Relaxed structures from a DFT study of SiH3(NiPr2) adsorbed on bare Al(111)

They can include metastable forms and reference structures, such as a clean host or a free molecule. Learned potentials proposed many of the starting structures, and made any amorphous part.

A slab (Al64C6H17NSi), relaxed in r2SCAN+rVV10 with the first 32 atoms held:
89
Lattice="11.281 0 0 -5.6405 9.7697 0 0 0 28" pbc="T T F"
Al 0 1.628 5
Al 2.82 1.628 5
Al 5.641 1.628 5
Al 8.461 1.628 5
Al -1.41 4.071 5
Al 1.41 4.071 5
Al 4.23 4.071 5
Al 7.051 4.071 5
Al -2.82 6.513 5
Al 0 6.513 5
Al 2.82 6.513 5
Al 5.641 6.513 5
Al -4.23 8.956 5
Al -1.41 8.956 5
Al 1.41 8.956 5
Al 4.23 8.956 5
Al 1.41 0.814 7.303
Al 4.23 0.814 7.303
Al 7.051 0.814 7.303
Al 9.871 0.814 7.303
Al 0 3.257 7.303
Al 2.82 3.257 7.303
Al 5.641 3.257 7.303
Al 8.461 3.257 7.303
Al -1.41 5.699 7.303
Al 1.41 5.699 7.303
Al 4.23 5.699 7.303
Al 7.051 5.699 7.303
Al -2.82 8.141 7.303
Al 0 8.141 7.303
Al 2.82 8.141 7.303
Al 5.641 8.141 7.303
Al 2.802 0.009 9.628
Al 5.623 0.014 9.62
Al 8.453 0.005 9.62
Al 11.271 0.004 9.631
Al 1.401 2.444 9.622
Al 9.861 2.443 9.612
Al 4.216 2.45 9.63
Al 7.034 2.45 9.622
Al -0.007 4.896 9.598
Al 2.817 4.889 9.623
Al 5.625 4.893 9.629
Al 8.438 4.894 9.611
Al -1.422 7.337 9.607
Al 1.399 7.331 9.607
Al 4.222 7.335 9.628
Al 7.032 7.34 9.626
Al -0.014 1.634 11.948
Al 8.443 1.639 11.941
Al -1.434 4.078 11.902
Al 1.4 4.077 11.926
Al -2.845 6.524 11.928
Al 2.81 6.519 11.943
Al -1.431 8.972 11.941
Al 1.392 8.971 11.929
Al 2.803 1.639 11.97
Al 5.621 1.641 11.963
Al 4.215 4.079 11.97
Al 7.028 4.08 11.956
Al -0.018 6.524 11.951
Al 5.623 6.522 11.97
Al -4.249 8.966 11.975
Al 4.216 8.964 11.961
H 0.023 6.372 14.005
H -0.114 3.486 14.906
H 8.558 4.696 15.239
H 1.927 4.95 15.424
H -3 6.437 15.359
Si -0.072 6.906 15.432
H -1.11 7.961 15.407
H 1.265 7.495 15.684
C -2.956 5.506 15.933
C -0.21 3.287 15.978
H 0.382 2.398 16.21
H -1.255 3.058 16.187
H 7.328 5.332 16.345
C 1.76 4.741 16.487
N -0.527 5.693 16.549
H 2.338 3.848 16.727
C 0.288 4.489 16.781
C -1.916 5.598 17.049
H 2.152 5.575 17.07
H -2.212 7.7 17.493
H -1.957 4.664 17.621
H 0.198 4.251 17.851
C -2.234 6.739 18.011
H -3.23 6.616 18.439
H -1.505 6.773 18.822

A slab (Al64C6H17NSi), relaxed in r2SCAN+rVV10 with the first 32 atoms held:
89
Lattice="11.281 0 0 -5.6405 9.7697 0 0 0 28" pbc="T T F"
Al 0 1.628 5
Al 2.82 1.628 5
Al 5.641 1.628 5
Al 8.461 1.628 5
Al -1.41 4.071 5
Al 1.41 4.071 5
Al 4.23 4.071 5
Al 7.051 4.071 5
Al -2.82 6.513 5
Al 0 6.513 5
Al 2.82 6.513 5
Al 5.641 6.513 5
Al -4.23 8.956 5
Al -1.41 8.956 5
Al 1.41 8.956 5
Al 4.23 8.956 5
Al 1.41 0.814 7.303
Al 4.23 0.814 7.303
Al 7.051 0.814 7.303
Al 9.871 0.814 7.303
Al 0 3.257 7.303
Al 2.82 3.257 7.303
Al 5.641 3.257 7.303
Al 8.461 3.257 7.303
Al -1.41 5.699 7.303
Al 1.41 5.699 7.303
Al 4.23 5.699 7.303
Al 7.051 5.699 7.303
Al -2.82 8.141 7.303
Al 0 8.141 7.303
Al 2.82 8.141 7.303
Al 5.641 8.141 7.303
Al 2.808 0.002 9.612
Al 5.631 0 9.617
Al 8.447 0.006 9.63
Al 11.263 0.009 9.625
Al 7.047 2.446 9.615
Al 1.386 2.452 9.617
Al 4.22 2.455 9.598
Al 9.857 2.451 9.63
Al -0.017 4.896 9.628
Al 2.806 4.894 9.613
Al 5.626 4.89 9.603
Al 8.454 4.894 9.623
Al -1.419 7.33 9.629
Al 1.393 7.335 9.63
Al 4.211 7.342 9.622
Al 7.043 7.334 9.618
Al 2.795 1.636 11.909
Al 5.628 1.634 11.912
Al 1.384 4.081 11.942
Al 7.04 4.08 11.924
Al 5.624 6.531 11.922
Al -4.248 8.967 11.94
Al -1.425 8.961 11.94
Al -0.023 1.639 11.966
Al 8.446 1.637 11.963
Al -1.429 4.08 11.969
Al 4.212 4.082 11.956
Al -2.834 6.522 11.957
Al -0.02 6.524 11.973
Al 2.8 6.529 11.953
Al 1.392 8.967 11.969
Al 4.21 8.969 11.966
H 4.31 3.997 13.995
H 4.328 0.907 14.858
H 6.657 2.303 15.143
H 6.811 4.042 15.424
Si 3.952 4.3 15.45
H 2.477 4.431 15.469
H 4.637 5.583 15.738
C 4.149 0.664 15.908
C 6.843 3.06 15.909
H -2.193 9.598 15.945
H 2.628 2.129 16.181
H 5.092 0.324 16.343
H 7.856 2.921 16.291
N 4.431 3.07 16.529
C 3.583 1.871 16.655
C 5.814 2.969 17.034
H 5.908 1.98 17.488
H 6.003 5.018 17.716
C 3.294 1.546 18.118
C 6.08 4.007 18.12
H 2.613 0.696 18.19
H 7.085 3.885 18.531
H 2.841 2.401 18.62
H 4.208 1.28 18.653
H 5.356 3.909 18.93

A slab (Al64C6H17NSi), relaxed in r2SCAN+rVV10 with the first 32 atoms held:
89
Lattice="11.281 0 0 -5.6405 9.7697 0 0 0 28" pbc="T T F"
Al 0 1.628 5
Al 2.82 1.628 5
Al 5.641 1.628 5
Al 8.461 1.628 5
Al -1.41 4.071 5
Al 1.41 4.071 5
Al 4.23 4.071 5
Al 7.051 4.071 5
Al -2.82 6.513 5
Al 0 6.513 5
Al 2.82 6.513 5
Al 5.641 6.513 5
Al -4.23 8.956 5
Al -1.41 8.956 5
Al 1.41 8.956 5
Al 4.23 8.956 5
Al 1.41 0.814 7.303
Al 4.23 0.814 7.303
Al 7.051 0.814 7.303
Al 9.871 0.814 7.303
Al 0 3.257 7.303
Al 2.82 3.257 7.303
Al 5.641 3.257 7.303
Al 8.461 3.257 7.303
Al -1.41 5.699 7.303
Al 1.41 5.699 7.303
Al 4.23 5.699 7.303
Al 7.051 5.699 7.303
Al -2.82 8.141 7.303
Al 0 8.141 7.303
Al 2.82 8.141 7.303
Al 5.641 8.141 7.303
Al -0.008 0.013 9.597
Al 2.818 0.005 9.623
Al 5.625 0.008 9.63
Al 8.437 0.009 9.61
Al 1.397 2.446 9.607
Al 4.222 2.45 9.627
Al 7.033 2.455 9.628
Al 9.858 2.453 9.611
Al -0.019 4.899 9.622
Al 2.812 4.89 9.619
Al 5.631 4.888 9.631
Al 8.443 4.893 9.63
Al -1.424 7.335 9.631
Al 1.391 7.335 9.622
Al 4.22 7.327 9.611
Al 7.041 7.328 9.619
Al 2.808 1.635 11.942
Al 8.433 1.639 11.932
Al -1.434 4.088 11.948
Al 1.39 4.086 11.927
Al 2.801 6.523 11.937
Al 5.623 6.52 11.947
Al -4.241 8.964 11.92
Al 4.209 8.961 11.897
Al -0.02 1.638 11.959
Al 5.621 1.637 11.969
Al 4.213 4.079 11.959
Al 7.029 4.082 11.976
Al -2.839 6.525 11.968
Al -0.022 6.526 11.964
Al -1.426 8.964 11.972
Al 1.387 8.966 11.957
H -0.095 1.511 14.005
H 6.303 8.266 14.864
H 3.689 8.96 15.128
H 8.714 0.828 15.384
Si 0.118 1.876 15.474
H 1.498 2.413 15.543
H -0.906 2.912 15.748
C 6.533 8.077 15.916
C 3.298 9.647 15.881
H -3.847 7.462 15.958
H 1.96 0.127 16.206
H 5.714 7.493 16.342
H 2.352 9.246 16.254
N -0.034 0.547 16.531
C -4.537 9.39 16.669
C 9.937 0.075 17.019
H 4.47 8.867 17.479
H 9.187 1.996 17.689
C 9.382 1.002 18.096
C -4.188 9.151 18.135
H -3.304 8.516 18.216
H 8.443 0.611 18.493
H 1.653 0.326 18.642
H 6.278 8.646 18.66
H 10.093 1.105 18.917

A slab (Al64C6H17NSi), relaxed in r2SCAN+rVV10 with the first 32 atoms held:
89
Lattice="11.281 0 0 -5.6405 9.7697 0 0 0 28" pbc="T T F"
Al 0 1.628 5
Al 2.82 1.628 5
Al 5.641 1.628 5
Al 8.461 1.628 5
Al -1.41 4.071 5
Al 1.41 4.071 5
Al 4.23 4.071 5
Al 7.051 4.071 5
Al -2.82 6.513 5
Al 0 6.513 5
Al 2.82 6.513 5
Al 5.641 6.513 5
Al -4.23 8.956 5
Al -1.41 8.956 5
Al 1.41 8.956 5
Al 4.23 8.956 5
Al 1.41 0.814 7.303
Al 4.23 0.814 7.303
Al 7.051 0.814 7.303
Al 9.871 0.814 7.303
Al 0 3.257 7.303
Al 2.82 3.257 7.303
Al 5.641 3.257 7.303
Al 8.461 3.257 7.303
Al -1.41 5.699 7.303
Al 1.41 5.699 7.303
Al 4.23 5.699 7.303
Al 7.051 5.699 7.303
Al -2.82 8.141 7.303
Al 0 8.141 7.303
Al 2.82 8.141 7.303
Al 5.641 8.141 7.303
Al 8.461 0.004 9.595
Al 11.267 0.007 9.615
Al 1.401 2.443 9.589
Al -1.414 2.454 9.6
Al 4.209 2.456 9.602
Al 7.047 2.486 9.633
Al -0.01 4.911 9.589
Al 2.816 4.901 9.607
Al 5.648 4.897 9.636
Al -4.231 7.34 9.617
Al 1.382 7.305 9.621
Al 4.212 7.337 9.613
Al -2.846 9.766 9.6
Al -0.007 9.767 9.602
Al 8.423 4.914 9.703
Al -1.411 7.281 9.675
Al 0.001 1.64 11.922
Al 2.797 1.64 11.915
Al 5.613 1.637 11.893
Al 8.467 1.636 11.91
Al -1.373 4.095 11.877
Al 1.381 4.109 11.868
Al 4.196 4.083 11.901
Al 2.782 6.534 11.937
Al 5.608 6.556 11.907
Al -4.247 8.982 11.938
Al -1.416 8.965 11.864
Al 1.394 8.952 11.864
Al 4.225 8.973 11.926
Al -2.808 6.58 12.099
Al 7.008 4.071 12.217
Al 0.046 6.549 12.653
H 7.03 4.154 13.842
H -1.016 8.572 14.321
Si -2.161 5.922 14.415
H -1.863 4.467 14.547
H 1.822 5.031 14.6
H 1.583 8.262 14.596
H 0.416 3.964 14.805
N -0.491 6.628 14.827
H 6.467 0.006 15.1
C -0.522 8.1 15.181
C 1.065 4.687 15.307
C 0.876 8.703 15.303
H -3.079 6.244 15.551
C 0.269 5.843 15.886
H 1.578 4.162 16.116
H 0.986 6.55 16.304
H 1.285 8.584 16.309
H -2.356 8.099 16.383
C -1.339 8.486 16.411
H -1.396 9.577 16.444
H -1.201 4.469 16.721
C -0.606 5.329 17.032
H -0.858 8.159 17.334
H -1.282 6.083 17.426
H 0.046 5.001 17.844

The free adsorbate (C6H17NSi), relaxed in r2SCAN+rVV10:
25
C6H17NSi
Si 0.67 1.486 -1.073
H 1.937 2.169 -0.707
H -0.405 2.504 -1.122
H 0.863 0.96 -2.457
C 2.497 -0.638 0.096
C 1.016 -0.907 0.319
C 0.555 -2.099 -0.522
N 0.206 0.293 0.077
C -1.166 0.222 0.613
C -1.45 1.377 1.57
C -2.241 0.124 -0.469
H 2.708 -0.401 -0.951
H 2.848 0.189 0.713
H 3.075 -1.528 0.346
H 0.887 -1.168 1.379
H 0.674 -1.877 -1.586
H -0.495 -2.332 -0.339
H 1.142 -2.99 -0.289
H -1.203 -0.704 1.198
H -1.426 2.331 1.04
H -0.703 1.409 2.364
H -2.438 1.271 2.023
H -2.034 -0.697 -1.156
H -3.224 -0.04 -0.021
H -2.294 1.048 -1.048

A slab (Al64C6H17NSi), relaxed in rev-vdW-DF2 with the first 32 atoms held:
89
Lattice="11.4311 0 0 -5.7155 9.8996 0 0 0 28.3724" pbc="T T F"
Al 0 1.65 5.066
Al 2.857 1.65 5.066
Al 5.716 1.65 5.066
Al 8.573 1.65 5.066
Al -1.429 4.125 5.066
Al 1.429 4.125 5.066
Al 4.286 4.125 5.066
Al 7.145 4.125 5.066
Al -2.857 6.6 5.066
Al 0 6.6 5.066
Al 2.857 6.6 5.066
Al 5.716 6.6 5.066
Al -4.286 9.075 5.066
Al -1.429 9.075 5.066
Al 1.429 9.075 5.066
Al 4.286 9.075 5.066
Al 1.429 0.825 7.4
Al 4.286 0.825 7.4
Al 7.145 0.825 7.4
Al 10.002 0.825 7.4
Al 0 3.3 7.4
Al 2.858 3.3 7.4
Al 5.716 3.3 7.4
Al 8.573 3.3 7.4
Al -1.429 5.775 7.4
Al 1.429 5.775 7.4
Al 4.286 5.775 7.4
Al 7.145 5.775 7.4
Al -2.857 8.249 7.4
Al 0 8.249 7.4
Al 2.858 8.249 7.4
Al 5.716 8.249 7.4
Al 5.721 0.005 9.748
Al -1.417 2.46 9.74
Al 0.017 4.949 9.718
Al 8.569 4.945 9.73
Al -1.419 7.426 9.723
Al 1.442 7.418 9.731
Al 1.444 2.463 9.755
Al 4.293 2.471 9.764
Al 7.147 2.47 9.751
Al 2.88 4.941 9.76
Al 5.719 4.947 9.761
Al -4.287 7.428 9.756
Al 4.301 7.421 9.765
Al -5.703 9.89 9.768
Al -2.856 9.898 9.762
Al 2.873 9.893 9.754
Al 0.023 1.638 12.121
Al 5.733 1.642 12.134
Al 8.593 1.642 12.114
Al -1.415 4.116 12.053
Al 1.455 4.112 12.101
Al 7.159 4.114 12.114
Al -2.843 6.593 12.071
Al 0.02 6.59 12.095
Al 2.884 6.586 12.124
Al 5.737 6.587 12.149
Al -1.412 9.072 12.101
Al 1.447 9.07 12.097
Al 4.308 9.063 12.144
Al 2.878 1.641 12.152
Al 4.309 4.112 12.153
Al -4.268 9.066 12.159
H 0.038 6.501 14.195
H -0.315 3.583 14.938
H 8.539 4.87 15.235
H -3.109 6.629 15.407
H 1.777 4.931 15.633
Si -0.139 6.979 15.641
H -1.152 8.07 15.596
C -0.467 3.335 16.003
C -3.124 5.671 15.954
H 1.195 7.525 16.021
H 0.08 2.403 16.214
H -1.538 3.137 16.155
H 7.279 5.52 16.317
C 1.543 4.675 16.681
N -0.711 5.731 16.682
H 2.072 3.738 16.904
C 0.043 4.477 16.89
C -2.127 5.684 17.119
H 1.945 5.464 17.332
H -2.369 7.792 17.625
H -2.235 4.727 17.66
H -0.113 4.189 17.949
C -2.442 6.807 18.11
H -3.466 6.703 18.5
H -1.74 6.786 18.956

A slab (Al64C6H17NSi), relaxed in vdW-DF2 with the first 32 atoms held:
89
Lattice="11.5698 0 0 -5.7849 10.0198 0 0 0 28.7168" pbc="T T F"
Al 0 1.67 5.128
Al 2.892 1.67 5.128
Al 5.785 1.67 5.128
Al 8.678 1.67 5.128
Al -1.446 4.175 5.128
Al 1.446 4.175 5.128
Al 4.338 4.175 5.128
Al 7.231 4.175 5.128
Al -2.892 6.68 5.128
Al 0 6.68 5.128
Al 2.892 6.68 5.128
Al 5.785 6.68 5.128
Al -4.338 9.185 5.128
Al -1.446 9.185 5.128
Al 1.446 9.185 5.128
Al 4.338 9.185 5.128
Al 1.446 0.835 7.49
Al 4.338 0.835 7.49
Al 7.231 0.835 7.49
Al 10.124 0.835 7.49
Al 0 3.34 7.49
Al 2.892 3.34 7.49
Al 5.785 3.34 7.49
Al 8.678 3.34 7.49
Al -1.446 5.845 7.49
Al 1.446 5.845 7.49
Al 4.338 5.845 7.49
Al 7.231 5.845 7.49
Al -2.892 8.349 7.49
Al 0 8.349 7.49
Al 2.892 8.349 7.49
Al 5.785 8.349 7.49
Al -2.878 4.998 9.839
Al 0.035 4.995 9.84
Al -1.425 7.512 9.844
Al -1.42 2.481 9.852
Al 1.481 2.485 9.877
Al 4.359 2.492 9.888
Al 7.246 2.487 9.862
Al 2.926 4.993 9.887
Al 5.798 4.998 9.876
Al -4.325 7.511 9.875
Al 1.48 7.504 9.857
Al 4.365 7.501 9.89
Al -5.757 10 9.886
Al -2.873 10.011 9.887
Al 0.02 10.013 9.87
Al 2.919 10.003 9.874
Al 7.268 4.149 12.24
Al -1.41 4.156 12.204
Al -2.853 6.659 12.226
Al 0.042 6.657 12.22
Al 0.042 1.647 12.272
Al 2.935 1.646 12.326
Al 5.824 1.647 12.292
Al 8.715 1.649 12.263
Al 4.379 4.149 12.324
Al 1.488 4.15 12.28
Al 2.934 6.654 12.301
Al 5.827 6.654 12.31
Al -4.295 9.162 12.325
Al -1.406 9.163 12.274
Al 1.484 9.164 12.268
Al 4.38 9.162 12.31
H 0.003 6.511 15.146
H -0.511 3.302 15.246
H 8.044 4.388 15.439
H 7.724 6.107 15.711
H -1.97 7.602 15.986
H 9.694 2.673 16.18
C -0.822 2.955 16.236
C 7.737 5.123 16.188
H 1.308 4.763 16.416
Si -0.818 6.753 16.364
H -0.245 2.058 16.482
H 6.713 4.89 16.496
N -1.437 5.268 17.03
C -0.585 4.066 17.287
H 0.044 7.532 17.293
C 0.916 4.409 17.375
C -2.879 5.098 17.404
H 1.479 3.512 17.642
H 8.618 4.1 17.849
H 1.11 5.17 18.134
H -3.296 7.133 18.103
H -0.882 3.672 18.269
C -3.32 6.11 18.487
H 7.228 5.901 18.814
H -2.66 6.053 19.356
